DFT results

FeNbGe2 (P4/nmm), (100) surface, 3.6 Å film
functional: r2SCAN
magnetization M: 0.49 μB/atom

SrGeP2O8 (C2/c)
functional: DD-RSH-CAM
calculated largest energy gap near the Fermi level: 9.236 eV
calculated HOMO-LUMO gap: 9.236 eV